DFT results

- Ta (Im-3m), in tension along [111], other stresses relaxed: DFT (r2SCAN) relative change in volume ΔV/V0 under 1% tensile strain 0.3 %, relative change in volume ΔV/V0 under 2.5% tensile strain 0.9 %, relative change in volume ΔV/V0 under 5% tensile strain 1.7 %, relative change in volume ΔV/V0 under 7.5% tensile strain 2.4 %, relative change in volume ΔV/V0 under 8.8% tensile strain 2.6 %
- aluminum arsenide (AlAs) (F-43m), pure shear stress on the (111) plane in the [11-2] direction: DFT (r2SCAN) volume strain εV under 1.4% applied shear strain 0.0 %, volume strain εV under 3.5% applied shear strain 0.0 %, volume strain εV under 7% applied shear strain -0.1 %, volume strain εV under 10.5% applied shear strain -0.3 %, volume strain εV under 14% applied shear strain -0.6 %, volume strain εV under 17.5% applied shear strain -1.0 %
- Si (Fd-3m), periodically ordered alloy containing 1 B_Si per 32 Si lattice sites, I-43m Si31B cell, zero net charge, [111] tensile loading, transverse and shear stresses relaxed: DFT (r2SCAN) (remark: past the peak, where the crystal may have given way) relative change in volume ΔV/V0 under 17.2% tensile strain 13.4 %
- Si3N4 (P63/m), β-Si3N4-type structure, in compression along [10-10], other stresses relaxed: DFT (r2SCAN) ΔV/V0 at a compressive strain of 0.8% -0.4 %, ΔV/V0 at a compressive strain of 2% -0.9 %, ΔV/V0 at a compressive strain of 4% -1.9 %, ΔV/V0 at a compressive strain of 6% -2.8 %, ΔV/V0 at a compressive strain of 8% -3.8 %, ΔV/V0 at a compressive strain of 10% -4.8 %
- Ru (P63/mmc), uniaxial tension along [0001] superimposed on a constant hydrostatic pressure of 4 GPa, other stress components relaxed, stress and strain relative to the hydrostatic state: DFT (r2SCAN) relative change in volume ΔV/V0 under 1% tensile strain 0.5 %, relative change in volume ΔV/V0 under 2.5% tensile strain 1.4 %, relative change in volume ΔV/V0 under 5% tensile strain 2.9 %, relative change in volume ΔV/V0 under 7.5% tensile strain 4.6 %
- Al (Fm-3m), under [211] uniaxial tensile stress: DFT (r2SCAN) (remark: past the first instability in r2SCAN) relative change in volume ΔV/V0 under 15% tensile strain 7.6 %, relative change in volume ΔV/V0 under 17.5% tensile strain 8.8 %, relative change in volume ΔV/V0 under 20% tensile strain 9.9 %, relative change in volume ΔV/V0 under 22.5% tensile strain 11.0 %
- SiC (P63mc), polytype 4H, balanced biaxial tensile strain parallel to (10-10), thickness free to relax: DFT (r2SCAN) (remark: past the first instability in r2SCAN) change in volume when biaxially strained by 16% 30.4 %, change in volume when biaxially strained by 18% 34.5 %, change in volume when biaxially strained by 20% 38.6 %, change in volume when biaxially strained by 22% 42.6 %, change in volume when biaxially strained by 24% 46.6 %
- Ti (P63/mmc), under [0001] uniaxial tensile stress: DFT (r2SCAN) (remark: in r2SCAN the structure is unstable, or nearly so, even before it's strained) relative change in volume ΔV/V0 under 45% tensile strain 22.7 %, relative change in volume ΔV/V0 under 47.5% tensile strain 24.4 %, relative change in volume ΔV/V0 under 50% tensile strain 26.5 %
- gallium arsenide (GaAs) (F-43m), under [100] uniaxial tensile stress: DFT (r2SCAN) relative change in volume ΔV/V0 under 15% tensile strain 7.8 %, relative change in volume ΔV/V0 under 17.5% tensile strain 9.5 %, relative change in volume ΔV/V0 under 20% tensile strain 11.3 %, relative change in volume ΔV/V0 under 22.5% tensile strain 13.0 %, relative change in volume ΔV/V0 under 25% tensile strain 14.6 %, relative change in volume ΔV/V0 under 27.5% tensile strain 16.0 %
- NiAl intermetallic (Pm-3m), pure shear stress on the (123) plane in the [11-1] direction: DFT (r2SCAN) volume strain εV under 1.4% applied shear strain 0.0 %, volume strain εV under 3.5% applied shear strain 0.1 %, volume strain εV under 7% applied shear strain 0.2 %, volume strain εV under 10.5% applied shear strain 0.4 %, volume strain εV under 14% applied shear strain 0.7 %, volume strain εV under 17.5% applied shear strain 1.1 %
- Ag (Fm-3m), in tension along [110], other stresses relaxed: DFT (r2SCAN) relative change in volume ΔV/V0 under 8.8% tensile strain 1.5 %, relative change in volume ΔV/V0 under 10% tensile strain 1.5 %
- SiO2 (P3121), alpha-quartz form, [2-1-10] tensile test, cell otherwise relaxed: DFT (r2SCAN) (remark: past the first instability in r2SCAN) relative change in volume ΔV/V0 under 35% tensile strain 14.9 %, relative change in volume ΔV/V0 under 36.2% tensile strain 15.1 %
- Ir (Fm-3m), under [221] uniaxial tensile stress: DFT (r2SCAN) (remark: past the first instability in r2SCAN) relative change in volume ΔV/V0 under 7.5% tensile strain 4.2 %, relative change in volume ΔV/V0 under 8.8% tensile strain 4.8 %, relative change in volume ΔV/V0 under 10% tensile strain 5.2 %, relative change in volume ΔV/V0 under 11.2% tensile strain 5.6 %, relative change in volume ΔV/V0 under 12.5% tensile strain 5.7 %
- ZrB2 (P6/mmm), AlB2-type structure, in shear on (0001) along [1-100], other stresses relaxed: DFT (r2SCAN) volume strain εV under 21% applied shear strain 4.6 %
- Cu (Fm-3m), under [110] uniaxial compressive stress: DFT (r2SCAN) ΔV/V0 at a compressive strain of 0.8% -0.3 %, ΔV/V0 at a compressive strain of 2% -0.7 %, ΔV/V0 at a compressive strain of 4% -1.5 %, ΔV/V0 at a compressive strain of 6% -2.4 %
- titanium silicide (TiSi2) (Fddd), C54 crystal, b axis shortest and c longest, [010](001) shear loading, all stresses but the applied shear relaxed: DFT (r2SCAN) volume strain εV under 21% applied shear strain 0.8 %